With RPBE-D3//r²SCAN+rVV10, we obtain for MeOH adsorbed on α-cristobalite SiO2(101) with 2.4 OSiMe3 and 2.4 OH per nm² (coverage 0.61 per nm², intact) (remark: not checked against measurements; one of several forms of this termination) an adsorbate binding energy E_b (more negative = stronger binding) of -0.64 eV.
Calculations on D022 Al3Ti(112) with one adsorbed F atom per cell (simulation cell covering 110 Å² of surface) with LAK + Boltzmann transport (remark: the same calculation in r2SCAN missed its lab check on pure metals) yield a 1 - p (0 for a specular surface) of 0.830, a direction-averaged (ρ − ρ_bulk)·d per surface of a thick film of 20.98 μΩ cm nm, a (ρ − ρ_bulk)·d per surface of a thick film, current parallel to [11-1] of 24.33 μΩ cm nm, a (ρ − ρ_bulk)·d per surface of a thick film, current parallel to [1-10] of 17.60 μΩ cm nm, a diffuse electron scattering cross section per defect of 15.4 Å² and a surface-defect resistivity increase times thickness, referred to the clean surface, per 1 nm⁻² of defects of 3.90 μΩ cm nm.
With RPBE + transition-state theory with r²SCAN vibrations, we obtain for V_Si in lanthanum silicide (LaSi2) (#141) (remark: the same calculation in r2SCAN missed its lab check on diffusion in compounds) a log₁₀ of the defect's own diffusivity parallel to c (cm²/s, not multiplied by defect concentration) at 300 °C of -5.9.
Calculations on lutetium aluminum silicide (Lu2AlSi2) (#71) (r2SCAN-relaxed structure, a < b < c) with r²SCAN + SOC + Boltzmann transport with a constant mean free path (remark: the same calculation in r2SCAN missed its lab check; so anisotropic that a polycrystal's value can lie far from the mean) yield an ordinary low-field Hall coefficient R_H for B ∥ a at 295 K (negative for electrons) of 4.71 ×10⁻¹⁰ m³/C, a low-field Hall coefficient R_0 for H ∥ b at T = 295 K of 5.44 ×10⁻¹⁰ m³/C, a low-field ordinary R_H (295 K, H ∥ c) of 2.46 ×10⁻¹⁰ m³/C and an ordinary ⟨R_H⟩ (295 K, B → 0, orientation average) of 4.20 ×10⁻¹⁰ m³/C.
With HSE06 on r²SCAN+rVV10 geometries, we obtain for tetragonal HfO2:Ce (P42/nmc, Ce at 6.25% of cations) (coherent with the (111) plane of the polar phase at +1% biaxial strain, in its own most stable orientation, one SQS supercell (Hf30Ce2O64)) (remark: the same calculation in r2SCAN+rVV10 missed its lab check; the tetragonal cell is distorted, and is tetragonal only on average) a ΔE relative to the polar Pca2_1 film of 59.4 meV per formula unit.
Calculations on an In atom (with a share of the trapped electrons; neighbours O at 2.18, 2.19, 2.21, 2.24 and 2.40 Å; nearest metal In at 2.81 Å; 5.38 Å from the defect) at interstitial H (charge -1; as a hydroxyl; nearest metals Zn at 2.2 Å, Zn at 2.3 Å, Ga at 2.4 Å, In at 2.7 Å and In at 3.0 Å) in non-crystalline InGaZnO4 with LAK on r²SCAN geometries (remark: such values missed their lab check, which had only other elements; a learned potential made the glass; it may ionize in a larger cell; metals trap two of the electrons, and in HSE06 such forms are almost never as stable as charge +1; includes a lasting rearrangement of the glass) yield a quadrupole coupling constant C_Q of ¹¹⁵In of 222 MHz and an asymmetry η_Q of the quadrupole coupling tensor of 0.77.
Calculations on an adatom of B on free-standing monolayer 2H-MoS2 with dielectric-dependent range-separated hybrid r²SCAN (remark: the same atoms are lower as another defect; such values missed their lab check) yield a (0/1+) thermodynamic transition level above the valence band edge of 1.39 eV, a (0/1+) thermodynamic transition level below the conduction band edge of 1.37 eV, a vacuum-aligned ε(+1/0) of -5.27 eV, a (1−/0) thermodynamic transition level above the valence band edge of 2.38 eV, a (1−/0) thermodynamic transition level below the conduction band edge of 0.37 eV and a vacuum-aligned ε(0/-1) of -4.28 eV.
Calculations on a freestanding ZrO2 membrane with (010) faces and 5 cation layers, derived from the polar oIII polymorph (Pca2_1) (polar axis along c, clean surfaces) with r²SCAN+rVV10 (remark: not checked against measurements; it may have no barrier to the lower form; only metastable) yield a ratio of mid-film to bulk polar displacement along the bulk polar direction of 96 %, a magnitude of the lateral cation–anion polar displacement at the film's mid-thickness of 0.276 Å and an abs. OOP polar displacement, cations vs. anions, film center of 0.019 Å.
Calculations on C_N in β-Si3N4 (uncharged defect, N sublattice (2c, on the C_3 axis), 1 electron unpaired) with PBEsol yield a d(C–Si) for the 3 closest Si atoms of 1.81 Å and a spring constant along the C–Si axis for each of the 3 nearest Si atoms of 17.0 eV/Å².
Calculations on a regular Si atom (as a self-trapping site) near the interface of monoclinic HfO2(001) on amorphous SiO2 (4-coordinated site (all O) in amorphous SiO2, 0.6 Å away from interface 1) with HSE06 (remark: one site in one model; a metastable level; the carrier is trapped on other atoms nearby; this method missed its lab check) yield an E_t − E_V (+2/+1, m-HfO2) of 1.32 eV, an ε(+2/+1) below the conduction band minimum of monoclinic HfO2 of 4.36 eV, a (+2/+1) charge transition level above the VBM of amorphous SiO2 of 1.86 eV, a (+2/+1) charge transition level below the CBM of amorphous SiO2 of 5.61 eV, an E_t − E_V (+1/0, m-HfO2) of 0.96 eV and an ε(+1/0) below the conduction band minimum of monoclinic HfO2 of 4.72 eV.
Calculations on the reaction MoO2Cl2 → MoO2Cl2* (between the inhibitors) at a full inhibitor layer of hexafluoroacetylacetone (enol) (bound by Hhfac → C5HO2F6* + ½ H2; 2.6 per nm²) on pristine Mo(110) (10 Pa gas pressure, 1.54 nm² cell) with transition-state theory on rev-vdW-DF2//r²SCAN+rVV10 (remark: not checked against measurements; from a constrained structure, not a true saddle; the inhibitors move aside, over an unknown barrier; the top may be a constrained point on the way into the layer; with estimated vibrations) yield a log10 of net reaction events per site per second at 250 °C, disregarding competing reactions of -10.8, a log10 of net reaction events per site per second at 400 °C, disregarding competing reactions of -8.5 and a log10 of net reaction events per site per second at 550 °C, disregarding competing reactions of -7.0.
With transition-state theory with Eckart tunneling on CCSD(T)//ωB97X-D3(BJ), we obtain for gas-phase ligand exchange between VOCl3 and Al(CH3)3 to form VO(CH3)Cl2 and Al(CH3)2Cl (remark: not checked against measurements; overstated, as the saddle lies below the reactants; its basis overbinds saddles with such heavy atoms, so the barrier is probably too low) a common logarithm of the high-pressure limiting rate coefficient in cm³ molecule⁻¹ s⁻¹ at 100 °C of -13.1, a common logarithm of the high-pressure limiting rate coefficient in cm³ molecule⁻¹ s⁻¹ at 200 °C of -13.6, a common logarithm of the high-pressure limiting rate coefficient in cm³ molecule⁻¹ s⁻¹ at 300 °C of -13.9 and a common logarithm of the high-pressure limiting rate coefficient in cm³ molecule⁻¹ s⁻¹ at 400 °C of -14.1.
Calculations on bis(ethylcyclopentadienyl)ruthenium adsorbed on a full inhibitor layer of bis(dimethylamino)dimethylsilane (bound by SiMe2(NMe2)2 + H* → SiC4H12N* + C2H7N; 1.8 per nm²) on a-Al2O3 with a surface OH coverage of 7.2 per nm² (1.11 nm² surface unit cell) with r²SCAN+rVV10 (remark: one patch of a glass that a learned potential made; the slab has a lower form) yield a d(C_mol···H_inh), shortest of 2.64 Å, an elevation of the precursor's Ru above the highest non-hydrogen atom of the undisturbed layer of 2.3 Å and a total Bader charge of the adsorbed molecule of 0.00 e.
Calculations on tricarbonyl(2,3-dimethylbutadiene)ruthenium adsorbed on bare TiN(100) slab (1.16 nm² surface unit cell) with RPBE//r²SCAN+rVV10 (remark: not checked against measurements) yield a ΔE_ads for the molecularly adsorbed state (negative = stable) of 0.66 eV.
Calculations on interstitial Ti in wurtzite InN (P63mc) with DD-RSH-CAM (remark: a lower state may be missing; a further charge may be stable; this method missed its lab check) yield a most positive thermodynamically stable charge state of 4 e and a minimum stable charge q_min of 0.00 e.
With r²SCAN+rVV10, we obtain for one He atom on free-standing monolayer 1H-WSe2 with two Se vacancies, one in each face and as close as they can be (remark: r2SCAN+rVV10 missed its lab check on the few such cases measured; bonds of the sheet break open) a transition-state energy E_TS for crossing the membrane, relative to the free gas of 4.14 eV and a ΔE‡ for passage through the sheet from the physisorption well of 4.16 eV.